Formula & Symmetry & Method & Result \\
\hline
HfTiCSb & P-6m2, no. 187 & r2SCAN meta-GGA & density of states at the Fermi level with spin-orbit coupling 0.55 per eV per atom \\
TiC2N6H12F6 & C2/m & r2SCAN+rVV10 & electric field gradient V$_{zz}$ at Ti 0.47 ×10²¹ V/m²; η$_{Q}$(Ti) 0.70; magnitude of C$_{Q}$(Ti) 2.81 MHz; highest ν$_{NQR}$(Ti) 0.572 MHz; electric field gradient V$_{zz}$ at C 2.73 ×10²¹ V/m²; η$_{Q}$(C) 0.01 \\
EuCu$_{4}$As$_{2}$ & R-3m, no. 166 & r2SCAN meta-GGA & electric field gradient V$_{zz}$ at Eu -2.98 ×10²¹ V/m²; η$_{Q}$(Eu) 0.00; magnitude of C$_{Q}$(Eu) 65.1 MHz; highest ν$_{NQR}$(Eu) 19.5 MHz; electric field gradient V$_{zz}$ at As 1.43 ×10²¹ V/m²; η$_{Q}$(As) 0.00 \\
NaHoCl4 & P2/c & r2SCAN+rVV10 & mean atoms-in-molecules (AIM) charge on Na 0.89 e; mean atoms-in-molecules (AIM) charge on Ho 2.13 e; mean atoms-in-molecules (AIM) charge on Cl -0.76 e \\
Sr6Bi2ON & Fm-3m & r2SCAN+rVV10 & electric field gradient V$_{zz}$ at N 0.00 ×10²¹ V/m² \\
ZrNb$_{2}$Si & Cmcm, no. 63 & r2SCAN meta-GGA & electric field gradient V$_{zz}$ at Zr 3.39 ×10²¹ V/m²; η$_{Q}$(Zr) 0.98; magnitude of C$_{Q}$(Zr) 14.4 MHz; highest ν$_{NQR}$(Zr) 3.83 MHz; electric field gradient V$_{zz}$ at Nb 4.63 ×10²¹ V/m²; η$_{Q}$(Nb) 0.74 \\
ZnSnP$_{2}$O$_{7}$ & P-1, no. 2 & r2SCAN + SOC & valence-band spin-splitting energy 0.00 meV; linear-in-k valence-band spin-splitting parameter 0.00 eV Å; CB spin splitting 0.00 meV; spin-splitting parameter α of the conduction band 0.00 eV Å \\
Ba2Al2Si3 & C2/m & r2SCAN meta-GGA & stiffness coefficient c$_{44}$ 30.7 GPa; stiffness coefficient c$_{55}$ 34.5 GPa; stiffness coefficient c$_{66}$ 22.4 GPa; stiffness coefficient c$_{15}$ -8.1 GPa; stiffness coefficient c$_{25}$ 4.8 GPa; stiffness coefficient c$_{35}$ -6.3 GPa \\
Sr2MnGaS5 & P1 & r2SCAN meta-GGA & shortest Ga–S bond length 2.21 angstrom; shortest Mn–S bond length 2.34 angstrom; shortest Sr–S bond length 2.94 angstrom \\
SrGa3Al4 & P4/mmm & r2SCAN meta-GGA & bulk resistivity times mean free path along the axis where the product is largest 67.3 ×10⁻¹⁶ Ω m² \\
hcp Ag & P63/mmc & r2SCAN meta-GGA & stiffness coefficient c$_{11}$ 146 GPa; stiffness coefficient c$_{12}$ 92.0 GPa; stiffness coefficient c$_{13}$ 72.1 GPa; stiffness coefficient c$_{33}$ 164 GPa; stiffness coefficient c$_{44}$ 26.1 GPa \\
thorium titanate & C2/c, no. 15 & r2SCAN meta-GGA & stiffness coefficient c$_{46}$ -4.8 GPa \\
W2OF8 & P1 & r2SCAN+U+rVV10 & stiffness coefficient c$_{11}$ 33.6 GPa; stiffness coefficient c$_{12}$ 10.3 GPa; stiffness coefficient c$_{13}$ 18.1 GPa; stiffness coefficient c$_{22}$ 37.6 GPa; stiffness coefficient c$_{23}$ 19.7 GPa; stiffness coefficient c$_{33}$ 125 GPa \\
TiNb$_{2}$Pt & Ama2, no. 40 & r2SCAN meta-GGA & ⟨V$_{Bader}$⟩(Ti) 10.6 Å³; ⟨V$_{Bader}$⟩(Nb) 16.0 Å³; ⟨V$_{Bader}$⟩(Pt) 24.6 Å³ \\
TaFeSi2 & Immm & r2SCAN meta-GGA & maximum spin moment within an atomic sphere 1.18 Bohr magnetons; average spin splitting within 1 eV below the valence band maximum 0.040 eV; mean spin-splitting energy over the first 1 eV of the unoccupied bands 0.056 eV; energy of the lowest competing magnetic order relative to the lowest altermagnetic order -0.5 meV per magnetic atom \\
TaFeCoSn & F-43m & r2SCAN meta-GGA & Fermi-level density of states 0.24 per eV per atom \\
YAg$_{2}$Sn & Pmmn, no. 59 & r2SCAN meta-GGA & unscreened Drude plasma energy 3.67 eV; lowest bare plasma energy over all polarisations 3.05 eV; lowest plasmon energy 11.56 eV; plasmonic figure of merit −ε′/ε″ at 633 nm 0.09; fraction of incident sunlight absorbed by an opaque specimen 44 %; daylight transmittance of a 10 nm film 28 % \\
Ta2Ru3Ga & Cmmm & r2SCAN meta-GGA & volume per atom 15.0 A^3/atom \\
Rb2(AsF6)F2 & C2/m & HSE06 hybrid DFT & calculated E$_{g}$ 4.39 eV \\
CaMg$_{2}$Ni$_{2}$ & I4/mmm, no. 139 & r2SCAN meta-GGA & spectral reflectance R(λ) at 450 nm 65 %; spectral reflectance R(λ) at 550 nm 63 %; spectral reflectance R(λ) at 633 nm 64 %; spectral reflectance R(λ) at 650 nm 64 % \\
La3Fe2Ge7 & Cmmm & r2SCAN meta-GGA & Fermi-level density of states 0.50 per eV per atom \\
EuMnI$_{4}$ & P2/m, no. 10 & r2SCAN+U+rVV10 & energy above the convex hull 33 meV/atom; crystallographic density D$_{x}$ 5.14 g cm⁻³; SOC-corrected formation energy -1.299 eV/atom \\
Li$_{2}$ScPaSe$_{4}$ & P2/m, no. 10 & r2SCAN meta-GGA & magnetic moment per atom 0.00 μ_B/atom \\
C34H32CoN6O6 & P-1 & r2SCAN+rVV10 & mean atoms-in-molecules (AIM) charge on N -1.05 e; mean atoms-in-molecules (AIM) charge on H 0.15 e; mean atoms-in-molecules (AIM) charge on Co 1.45 e; mean atoms-in-molecules (AIM) charge on C 0.22 e; mean atoms-in-molecules (AIM) charge on O -1.27 e \\
KNp2Cl8 & P-1 & r2SCAN+U & volume per atom 26.1 A^3/atom \\
MgInBi$_{2}$ & P4/mmm, no. 123 & r2SCAN+rVV10 & spectral reflectance R(λ) at 450 nm 70 %; spectral reflectance R(λ) at 550 nm 69 %; spectral reflectance R(λ) at 633 nm 72 %; spectral reflectance R(λ) at 650 nm 72 % \\
ScAgGa$_{2}$ & Pnma, no. 62 & r2SCAN meta-GGA & number of 4p electrons per gallium atom in filled states 2.5; occupied Ga 4p band center relative to the Fermi level -3.77 eV \\
RhAgIn$_{2}$ & P4/mmm, no. 123 & r2SCAN meta-GGA & lightness (L*) 79; a* 0.00; CIE b* 8; C* 8 \\
HfZr2Al & P4/mmm & r2SCAN meta-GGA & Drude plasma energy ħΩ_p 3.71 eV; √⟨v_F²⟩ 3.90 ×10⁵ m/s; product of electrical resistivity ρ and carrier mean free path λ 14.3 ×10⁻¹⁶ Ω m²; lowest Drude plasma frequency 3.46 eV; plasma frequency along the direction where it is highest 3.83 eV; best-axis ρλ 13.5 ×10⁻¹⁶ Ω m² \\
Bi3Te4 & R-3m & r2SCAN+rVV10 & shortest Bi–Te bond length 3.07 angstrom \\
Sc$_{2}$Zr & C2/m, no. 12 & r2SCAN meta-GGA & enthalpy of formation 0.00 eV/atom \\
ZrSe2 & P-6m2 & r2SCAN+rVV10 & m*$_{DOS}$ (electrons) 6.5 m₀; CB effective density of states at 300 K 4.1e+20 cm^-3; gap to the next-higher conduction band 0.04 eV; m$_{h}$ 0.44 m₀; m$_{h}$* (DOS) 2.0 m₀; N$_{V}$ (300 K) 7.1e+19 cm^-3 \\